Computed values

Calculations on SrLaAgIn (F-43m) with vdW-DF-cx yield a density of states within about 0.2 eV of the Fermi level of 0.718 states/eV per atom and a mean Fermi velocity of 4.244 10⁵ m/s.
Calculations on Hf2ZrWN4 (Pmm2) with TM yield a density of states within about 0.2 eV of the Fermi level of 0.359 states/eV per atom.
With DFT (PBEsol), we obtain for TaRu2In (Fm-3m) a density of states within about 0.2 eV of the Fermi level of 0.163 states/eV per atom, a mean Fermi velocity of 2.765 10⁵ m/s, a shear modulus (Hill average) of 116.4 GPa, a Young's modulus (Hill average) of 301.5 GPa, an elastic constant C11 of 385.4 GPa and an elastic constant C12 of 175.2 GPa.
Calculations on Zr2Al (I4/mcm) with DFT (LDA) yield a density of states within about 0.2 eV of the Fermi level of 1.052 states/eV per atom.
Calculations on ZrV2N (P4/nmm) with DFT (LDA) yield a density of states within about 0.2 eV of the Fermi level of 0.881 states/eV per atom.
With WC, we obtain for NbRuAl (P-6m2) a density of states within about 0.2 eV of the Fermi level of 0.895 states/eV per atom and a mean Fermi velocity of 3.825 10⁵ m/s.
Calculations on SrMg2InAl (I4mm) with DFT (r2SCAN) yield a density of states within about 0.2 eV of the Fermi level of 0.515 states/eV per atom, a Drude plasma energy (mean over directions) of 4.847 eV, a Drude plasma energy (in the basal plane) of 4.788 eV, a Drude plasma energy (along c) of 4.964 eV, a resistivity times mean free path, ρλ (mean over directions) of 15.03 10⁻¹⁶ Ω m² and a resistivity times mean free path, ρλ (in the basal plane) of 15.38 10⁻¹⁶ Ω m².
With hybrid DFT (HSE06), we obtain for Ti3Mo5 (Cmmm) a density of states within about 0.2 eV of the Fermi level of 1.006 states/eV per atom.
With DFT (r2SCAN), we obtain for HgCdSTe (R3m) (on the lattice of HgZnSTe) a density of states within about 0.2 eV of the Fermi level of 0.039 states/eV per atom.
Calculations on TiZrCrMo3 (R3m) with MS-PBEl (remark: doubtful: the average over energy may be far from the value at the Fermi level itself, and can even change the other way) yield a density of states within about 0.2 eV of the Fermi level of 0.584 states/eV per atom.
Calculations on LaCoSb2 (P4/nmm) with r2SCAN+rVV10 yield a density of states within about 0.2 eV of the Fermi level of 0.536 states/eV per atom, a spin polarisation near the Fermi level of -27.31 % and a largest spin moment on one atom of 1.303 μB.
With DFT (PBEsol), we obtain for YRuSi (P-6m2) a density of states within about 0.2 eV of the Fermi level of 0.848 states/eV per atom, a mean Fermi velocity of 3.309 10⁵ m/s, a shear modulus (Hill average) of 27.46 GPa, a Young's modulus (Hill average) of 75.37 GPa, an elastic constant C11 of 210.6 GPa and an elastic constant C12 of 144.7 GPa.
With DFT (r2SCAN), we obtain for Ti2Se (P63/mmc) (fixed Ti2Te cell) a density of states within about 0.2 eV of the Fermi level of 0.854 states/eV per atom.
Calculations on Nb2ZrTiN4 (P3m1) (fixed Hf2ZrTiN4 cell) with HSEsol yield a density of states within about 0.2 eV of the Fermi level of 0.154 states/eV per atom.
With DFT (r2SCAN), we obtain for CoPdSi4 (R-3m) a density of states within about 0.2 eV of the Fermi level of 0.171 states/eV per atom, a Drude plasma energy (mean over directions) of 4.970 eV, a Drude plasma energy (in the basal plane) of 5.282 eV, a Drude plasma energy (along c) of 4.276 eV, a resistivity times mean free path, ρλ (mean over directions) of 18.80 10⁻¹⁶ Ω m² and a resistivity times mean free path, ρλ (in the basal plane) of 16.52 10⁻¹⁶ Ω m².
Calculations on TiMoSe4 (P-6m2) with DFT (r2SCAN) yield a density of states within about 0.2 eV of the Fermi level of 0.237 states/eV per atom.
With TASK, we obtain for SrCd4 (I4/mmm) a density of states within about 0.2 eV of the Fermi level of 0.458 states/eV per atom.
With DFT (r2SCAN), we obtain for FeCu4S4 (I-42m) (+3% uniaxial strain along [001]) a density of states within about 0.2 eV of the Fermi level of 0.333 states/eV per atom, a spin polarisation near the Fermi level of 90.03 %, a largest spin moment on one atom of 3.285 μB, an energy relative to the unstrained cell of 3.095 meV/atom and a uniaxial stress, positive in tension of 1.972 GPa.
With DFT (LDA), we obtain for ZrRh (Pnma) (fixed ZrAl cell) a density of states within about 0.2 eV of the Fermi level of 0.656 states/eV per atom.
With DFT (r2SCAN), we obtain for Y4As3Sb (Cmmm) (fixed Sc4As3Sb cell) a density of states within about 0.2 eV of the Fermi level of 0.104 states/eV per atom.
Calculations on NbCu (P4/mmm) with hybrid DFT (HSE06) yield a density of states within about 0.2 eV of the Fermi level of 0.738 states/eV per atom and a mean Fermi velocity of 5.397 10⁵ m/s.
Calculations on TaNiCu2 (P4/mmm) (fixed TaNiAl2 cell) with rev-vdW-DF2 yield a density of states within about 0.2 eV of the Fermi level of 0.791 states/eV per atom and a mean Fermi velocity of 3.397 10⁵ m/s.
With r2SCAN+SOC, we obtain for Nb4N5 (I4/m) (-0.75% uniaxial strain along [100]) a density of states within about 0.2 eV of the Fermi level of 0.198 states/eV per atom.
Calculations on Ga2C (P-3m1) (fixed Al2C cell) with DFT (r2SCAN) yield a density of states within about 0.2 eV of the Fermi level of 0.239 states/eV per atom, a mean Fermi velocity of 6.920 10⁵ m/s, a Drude plasma energy (mean over directions) of 5.889 eV, a Drude plasma energy (in the basal plane) of 6.045 eV, a Drude plasma energy (along c) of 5.562 eV and a resistivity times mean free path, ρλ (mean over directions) of 13.10 10⁻¹⁶ Ω m².